PBE0-D3(BJ)//ωB97X-D3(BJ) predicts that the gas-phase dissociation InMe2 → InMe + CH3 (remark: not checked against measurements) has a bond strength (BDE, 0 K) of 1.12 eV.

HSE06 on r²SCAN+rVV10 geometries gives an unsupported (011) nanosheet comprising 3 cationic layers of orthorhombic Pbcn-HfO2 (indexed on a 4.9 × 5.7 × 5.2 Å cell, bare) (remark: not checked against measurements; the film left that phase as it relaxed, and what it became depends on the search) a surface excess energy per unit area relative to the parent crystal, averaged over both sides of 1.463 J/m^2, an energy with respect to the bulk monoclinic (P21/c) phase of 1217.6 meV per cation and an absolute vacuum-level difference between the two surfaces of 0.00 eV.

HSE06 on r²SCAN geometries predicts that an In atom (bonded to 5 O; 3.29 Å from the defect) at interstitial H (charge +1; as a hydroxyl; nearest metals Ga at 2.3 Å, Zn at 2.4 Å, Ga at 2.5 Å, Ga at 2.9 Å and In at 3.3 Å) in amorphous In-Ga-Zn oxide (In:Ga:Zn = 2:1:2) (remark: such values missed their lab check, which had only other elements; a learned potential made the glass; includes a lasting rearrangement of the glass) has an indium-115 quadrupolar coupling C_Q of 197 MHz.

LAK on r²SCAN geometries gives an O atom (bonded to 1 In, 1 Ga and 1 Zn; 3.31 Å from the defect) at an O vacancy (charge +2; the missing O was bonded to 1 In and 3 Zn; nearest metals In at 2.0 Å, Zn at 2.4 Å, Zn at 2.4 Å, Zn at 2.5 Å and Zn at 3.1 Å) in amorphous In-Ga-Zn oxide (In:Ga:Zn = 1:1:4) (remark: such values missed their lab check; a learned potential made the glass) a ¹⁷O QCC (C_Q) of 4.46 MHz.

r²SCAN+rVV10 predicts that Mo(CO)6 adsorbed on a full inhibitor layer of benzaldehyde (bound by benzaldehyde → C7H5O* + ½ H2; 2.0 per nm²), less one molecule per cell, on bare (110) face of tungsten (1.48 nm² cell) (remark: the adsorbed molecule has taken so much charge that it has all but reacted) has a shortest adsorbate–surface C–W distance (C of the adsorbate, W of the surface) of 2.07 angstrom, a Mo height of the precursor above the pristine layer's top heavy atom of 0.1 angstrom and a net charge of the adsorbed molecule by Bader charge analysis of -3.25 e.

r2SCAN meta-GGA gives a pair made of substitutional Si and the H interstitial in diamond-cubic Ge (at the measured lattice, charge +1, C3v symmetry, atom: the defect's H, with 1 Si and 1 Ge as neighbours) a valence angle ∠(Si–H–Ge) of 179 degrees.

PBE0-D3(BJ) predicts that the gas-phase reaction BBr3 + NH3 → BBr2(NH2) + HBr has a size of the imaginary frequency along the reaction coordinate at the transition state of 616 1/cm, a N-H distance of the breaking bond at the TS of 1.189 angstrom, a B-Br distance of the breaking bond at the TS of 2.910 angstrom, a transition-state Br-H bond length (bond being formed) of 1.795 angstrom and a transition-state B-N bond length (bond being formed) of 1.502 angstrom.

LAK on r²SCAN geometries predicts that a Ga atom (bonded to 4 O; 3.47 Å from the defect) at an O vacancy holding one H (charge +1; as H on metal; the missing O was bonded to 2 In and 2 Zn; nearest metals In at 2.2 Å, Zn at 2.3 Å, Zn at 3.2 Å, In at 3.3 Å and Ga at 3.5 Å) in amorphous InGaZnO4 of low density (5.24 g/cm³) (remark: such values missed their lab check; a learned potential made the glass; includes a lasting rearrangement of the glass) has a ⁷¹Ga quadrupole coupling C_Q (eQV_zz/h) of 16.9 MHz.

transition-state theory on HSE06-D3(BJ)//r²SCAN+rVV10 gives (ethylcyclopentadienyl)(pyrrolyl)ruthenium adsorbed on AlN(0001), with NH2 on three in four of the top Al atoms and NH3 on the rest (1.00 nm² cell) (remark: not checked against measurements; the polar slab has an unscreened field) an Arrhenius parameter Ea of molecular desorption at 250 °C of 0.73 eV, a log10[k_des,mol (s⁻¹)] at 150 °C of 9.0, a log10[k_des,mol (s⁻¹)] at 250 °C of 10.7, a log10[k_des,mol (s⁻¹)] at 350 °C of 11.8 and a log10[k_des,mol (s⁻¹)] at 450 °C of 12.6.

r²SCAN+rVV10 predicts that tetragonal (P42/nmc) HfO2 with Sc on 12.5% of the cation sites and compensating vacancies on 3.12% of the O sites (clamped to the polar phase's (111) plane at +2% biaxial strain, in its own lowest orientation, one quasi-random Hf28Sc4O62 cell) (remark: the tetragonal cell is distorted, and is tetragonal only on average) has a mass density ρ of 9.616 g/cm3 and an ω_eff of the polar phonons of 268 1/cm.

LAK on r²SCAN geometries gives an O atom (bonded to 3 In; 3.49 Å from the defect) at an O vacancy (charge +2; the missing O was bonded to 3 In; nearest metals In at 1.9 Å, In at 2.3 Å, In at 2.4 Å, In at 3.1 Å and Ga at 3.2 Å) in amorphous indium-gallium oxide (1:1 In:Ga) (remark: such values missed their lab check; a learned potential made the glass) a ¹⁷O QCC (C_Q) of 5.20 MHz.

RPBE//rev-vdW-DF2 predicts that the reaction step from Al(CH3)3* and MoO2Br2* to Al(CH3)3Br* and MoO2Br* on the Mo(111) facet (remark: close to its periodic image, so may depend on the cell's size; a much lower path may exist; only an estimate, as no saddle converged; further bonds break past the saddle) has an Ea relative to separately adsorbed reactants of 2.70 eV.

r²SCAN+rVV10//rev-vdW-DF2 gives CH3C adlayer on the Al-terminated θ-CuAl2(001) surface (1.46 nm² cell) (remark: not checked against measurements) a mean energy of formation per adsorbate from CH4(g) and H2(g) at 0.7 per nm² of 1.70 eV and a mean energy of formation per adsorbate from CH4(g) and H2(g) at 2.7 per nm² of 1.62 eV.

scalar-relativistic MP2 predicts that an isolated system of one neutral beryllium atom and one neutral calcium atom (lowest electronic state found, head-on collision, by centre-of-mass energy) (remark: not checked against measurements) has a r_min at 30 eV of 0.991 angstrom, a r_min at 100 eV of 0.705 angstrom, a r_min at 300 eV of 0.4608 angstrom, a r_min at 1000 eV of 0.2796 angstrom and a r_min at 3000 eV of 0.1559 angstrom.

r²SCAN-D4/SMD//B3LYP-D4 gives the aqueous-phase oxidation of SiF3-SiH3 (a model cluster for silicon) by HO2⁻ at the Si-Si bond (3 further explicit waters, etchant at 1 mol/L, multistep oxidation) (remark: this method missed its lab check) a Gibbs energy of the fifth transition state relative to the separated reactants (Si-O forms, Si-Si breaks, O-O breaks and H transfer, 25 °C) of -56.1 kJ/mol and a ΔG(separated reactants → product complex) at 25 °C of -595.8 kJ/mol.

PBE0-D3(BJ)//ωB97X-D3(BJ) predicts that the gas-phase electron-impact dissociative ionization GaH3(CO) + e⁻ → H⁺ + GaH2(CO) + 2e⁻ (remark: not checked against measurements) has a thermodynamic threshold (T = 0 K) of 16.57 eV.

LAK + defect scattering theory gives the O interstitial in TiSi2 [Cmcm] (remark: not checked against measurements) an isotropic average of the dilute-limit defect resistivity per at.% of 40.6 μΩ cm per at.%.

DD-r²SCAN predicts that a W dopant on a Hf site in HfZrO4 [Pc] (net spin 2 μB at charge 0 and 3 μB at charge -1) (remark: such values missed their lab check) has a vertical photoionisation energy for electron release from charge state -1 of 2.69 eV.

r²SCAN+rVV10 predicts that SiMe3(NMe2) adsorbed on bare RuAl(110) (coverage 1.00 per nm², intact) has a net atoms-in-molecules (Bader) charge on the adsorbate of 0.00 e and a ΔΦ_ads of -1.28 eV.

PBE0-D3(BJ)//ωB97X-D3(BJ) gives the gas-phase ion-pair formation e⁻ + SiH(NMe2) → Si(NMe2)⁺ + H⁻ + e⁻ (remark: not checked against measurements) a thermodynamic threshold (T = 0 K) of 9.00 eV.

r2SCAN meta-GGA gives Cl substituting for Si at the coincidence interface of tetragonal MoSi2(110) with Si-terminated 3C-SiC(111) (substituting for Si 0.7 Å from the interface plane, one solute atom per 0.71 nm², matched at 4:9 surface cells, rotated by 0.1°, SiC strained by -2% and -2.3%) (remark: not checked against measurements; an idealized interface, with no sites tried inside the SiC) a solute segregation energy, referenced to a substitutional site in bulk MoSi2 (negative values favour segregation) of -1.89 eV.

transition-state theory with Eckart tunneling on ωB97M-V//ωB97X-D3(BJ) gives the oxidative addition RhCl(PF3)2(g) + CH4(g) → RhH(CH3)Cl(PF3)2(g) (remark: this method missed its lab check on rates; part of the path wasn't followed, so the barrier may be higher; may be far slower at low pressure) a base-10 logarithm of the limiting high-pressure rate constant k∞ in cm³ molecule⁻¹ s⁻¹ at 100 °C of -20.9, a base-10 logarithm of the limiting high-pressure rate constant k∞ in cm³ molecule⁻¹ s⁻¹ at 200 °C of -19.2, a base-10 logarithm of the limiting high-pressure rate constant k∞ in cm³ molecule⁻¹ s⁻¹ at 300 °C of -18.1 and a base-10 logarithm of the limiting high-pressure rate constant k∞ in cm³ molecule⁻¹ s⁻¹ at 400 °C of -17.2.

r2SCAN meta-GGA gives a Pd dopant on a Si site in zinc-blende SiGe (an ordered alloy, in its lowest form at each charge) (remark: the spin is unsure; not checked against measurements) a P_min (q = -1, EF at VBM), lowest principal value of the elastic dipole tensor Pij (P > 0 for expansion) of -6.1 eV, an elastic dipole P_mid (intermediate eigenvalue, positive for outward expansion of the crystal), charge -1, EF = VBM of -0.9 eV and a maximum principal elastic dipole, charge -1, EF − E_VBM = 0 (positive for expansion) of 8.7 eV.

PW6B95-D3(BJ)//ωB97X-D3(BJ) gives the gas-phase reaction MoOF4 + SiCl(OSiH3)3 → Mo(OSi(OSiH3)3)ClF4 (second reactant: a molecular model of a chloride; surface modeled: silica) (remark: not checked against measurements) an activation enthalpy at 298 K relative to the separated reactants on the singlet surface of 101.6 kJ/mol.